Calculated properties

## single-layer TaOCl$_{2}$ with the NbOI$_{2}$-type structure, polar initial guess, then relaxed
r²SCAN results
remark: not checked against measurements; it has no polar well
lattice constant along the metal-oxygen chain axis: 3.838 Å
unit-cell length along the halogen-bridged direction: 6.653 Å
height difference h between the uppermost and lowermost atomic planes: 3.92 Å
metal dimerisation, long minus short metal-metal distance across the halogen bridges: 0.854 Å